Simulation summary

germanium (Ge), substitutional Nb (NbGe), charge state +1, off-site Nb (interstitial–vacancy-like), free-carrier scattering neglected, defect concentration 1×10²⁰ cm⁻³ | PBEsol (partly with r2SCAN force constants) + T-matrix and Boltzmann transport (remark: the same calculation in r2SCAN missed its lab check on dopants that give free carriers; rough, as its electronic state depends on the k-points; the host's gap nearly or wholly closes in this functional; rough, as an atom is too loosely held to be harmonic; the force constants are rough; sensitive to a small gap between the defect's levels) | mean phonon-defect scattering rate from the force-constant change alone (0.5 THz): 0.30 ns⁻¹ | mean phonon-defect scattering rate from the force-constant change alone (1 THz): 150 ns⁻¹ | mean phonon-defect scattering rate from the force-constant change alone (1.5 THz): 55 ns⁻¹ | mean phonon-defect scattering rate from the force-constant change alone (2 THz): 110 ns⁻¹ | mean phonon-defect scattering rate from the force-constant change alone (3 THz): 150 ns⁻¹ | mean phonon-defect scattering rate from the force-constant change alone (4 THz): 240 ns⁻¹
zinc-blende GeSi (F-43m), Au on Si's site, ordered model, charge +1, no free-carrier scattering, 1e20 defects/cm³ | PBEsol (partly with r2SCAN force constants) + T-matrix and Boltzmann transport (remark: the same calculation in r2SCAN missed its lab check on dopants that give free carriers; rough, as its electronic state depends on the k-points; the real, disordered material conducts heat much less well; the force constants are rough) | mean phonon-defect scattering rate from the force-constant change alone (0.5 THz): 2.1 ns⁻¹ | mean phonon-defect scattering rate from the force-constant change alone (1 THz): 370 ns⁻¹ | mean phonon-defect scattering rate from the force-constant change alone (1.5 THz): 120 ns⁻¹ | mean phonon-defect scattering rate from the force-constant change alone (2 THz): 56 ns⁻¹ | mean phonon-defect scattering rate from the force-constant change alone (3 THz): 110 ns⁻¹ | mean phonon-defect scattering rate from the force-constant change alone (4 THz): 98 ns⁻¹
zinc monoselenide (ZnSe), Zn-site C (CZn), charge state 0, 1×10²⁰ defects per cm³ | HSE06 (partly with r2SCAN force constants) + T-matrix and Boltzmann transport (remark: the same calculation in r2SCAN missed its lab check; from a small supercell, whose images affect the defect strongly) | mean phonon-defect scattering rate from the force-constant change alone (0.5 THz): 1.4 ns⁻¹ | mean phonon-defect scattering rate from the force-constant change alone (1 THz): 80 ns⁻¹ | mean phonon-defect scattering rate from the force-constant change alone (1.5 THz): 110 ns⁻¹ | mean phonon-defect scattering rate from the force-constant change alone (2 THz): 42 ns⁻¹ | mean phonon-defect scattering rate from the force-constant change alone (3 THz): 34 ns⁻¹
aluminium nitride (AlN), N-site C (CN), charge state +5, off-site C (interstitial–vacancy-like), free-carrier scattering neglected, defect concentration 1×10²⁰ cm⁻³ | HSE06 (partly with r2SCAN force constants) + T-matrix and Boltzmann transport (remark: the same calculation in r2SCAN missed its lab check on dopants that give free carriers; the defect's scattering is probably a little low; the force constants are rough) | mean phonon-defect scattering rate from the force-constant change alone (2 THz): 3.0 ns⁻¹ | mean phonon-defect scattering rate from the force-constant change alone (3 THz): 18 ns⁻¹ | mean phonon-defect scattering rate from the force-constant change alone (4 THz): 80 ns⁻¹ | mean phonon-defect scattering rate from the force-constant change alone (6 THz): 420 ns⁻¹ | mean phonon-defect scattering rate from the force-constant change alone (8 THz): 290 ns⁻¹ | mean phonon-defect scattering rate from the force-constant change alone (12 THz): 270 ns⁻¹